Task: estimate the rev-vdW-DF2 result for substitutional Rh at a site 2.2 Å below the Nb(110) surface.
Answer: Δz of Rh from the topmost clean-surface atoms (positive outward) -2.29 angstrom, off-site displacement of Rh 0.05 angstrom, nearest Rh–Nb separation 2.75 angstrom, atoms-in-molecules (AIM) charge of rhodium -1.26 e and Δr_max (host atoms) 0.08 angstrom